Compound, Symmetry, Case, Method, Remark, Result
YPdZn, P31m, -, r2SCAN+SOC, -, electronic density of states near the Fermi level (within about 0.4 eV) 0.623 states/eV per atom
MgPtIn, I4mm, "(100) surface, 5.2 Å film", GGA-PBEsol, -, work function Φ 4.16 eV
Mg₂CdHgTeSe₃, P1, -, r²SCAN, -, orientationally averaged effective hole mass (harmonic average) 0.355 m_0; arithmetic mean of the Voigt and Reuss shear moduli 15.39 GPa; Hill Young's modulus EH 41.60 GPa; energy relative to the composition-weighted average of Mg₂CdHgTe₄ and Mg₂CdHgSe₄ in their I-4 forms 7.805 meV per atom; VRH Poisson's ratio 0.352; aggregate compressional wave velocity VP 3.615 km/s
Pt₅Ag, Cmmm, -, HSE, doubtful: it includes the strain energy of another functional's geometry, E_form 0.00 eV atom⁻¹
TaNbPt₂Si₂, Pmn2₁, -, HSE, doubtful: it includes the strain energy of another functional's geometry, E_form -0.91 eV atom⁻¹
Hf4NiGe, I422, "(100) surface, 12.9 Å film", optB86b-vdW, -, work function Φ 3.36 eV
Ti₂Ir₆B, P4/mmm, "neutral iridium on the titanium site, supercell size: 36 atoms", HSE, -, electronic density of states near the Fermi level (within about 0.4 eV) 0.430 states/eV per atom
WMo3S6Te2, Pm, "neutral H interstitial, 24-atom cell, from the pure elements", r2SCAN+rVV10, -, formation enthalpy 1.28 eV